Computed values

| compound | space group | theory | highest infrared-active longitudinal optical mode frequency [cm⁻¹] |
|---|---|---|---|
| ZrSe3 | Cmcm | r2SCAN and r2SCAN+rVV10 | 303 |
| Ba2ZnHfS5 | Cmc21 | r2SCAN and r2SCAN+rVV10 | 352 |
| calcium tetrafluoroborate | C2/m | DFT (r2SCAN) | 1284 |
| Mg2TeSe | Cm | r2SCAN and r2SCAN+rVV10 | 322 |
| TlBS2 | R-3m | DFT (r2SCAN) | 744 |
| Ga5As3S3 | Pmm2 | DFT (r2SCAN) | 432 |
| BiMnS2Cl | Pnma | r2SCAN and PBEsol+U | 319 |
| Er2Mn2O7 | Fd-3m | r2SCAN+U and HSE06 | 714 |
| Be3Mn4Ge3O12Se | P-43n | r2SCAN+U and HSE06 | 873 |
| BaZnO2 | Cmcm | DFT (r2SCAN) | 661 |
| MgHg2Se2S | Cmc2_1 | r2SCAN and r2SCAN+rVV10 | 377 |
| Sr2YAg5S6 | C2/m | DFT (r2SCAN) | 341 |